bare Ru(0001) versus methylated amorphous SiO2 (a model of SiOCH), with 2.8 Si-CH3 and 1.4 OH per nm², initial uptake of (ethylcyclopentadienyl)(pyrrolyl)ruthenium after the inhibitor acetylacetone (enol) (100 Pa; a full layer wherever it stays), precursor at 10 Pa / transition-state theory on optB88-vdW//r2SCAN+rVV10 (no better than guessing on published processes) (remark: r2SCAN+rVV10 missed its lab check on sticking probabilities; first steps on ideal surfaces, not a film's selectivity; one patch of a glass that a learned potential made; the slab may have a lower form; this approach missed its lab check on selectivity; uptake on Ru(0001) is rough) / log10(R_Ru(0001)/R_SiOCH) for uptake at 150 °C -6.3 / log10(R_Ru(0001)/R_SiOCH) for uptake at 250 °C -6.0 / log10(R_Ru(0001)/R_SiOCH) for uptake at 350 °C -5.8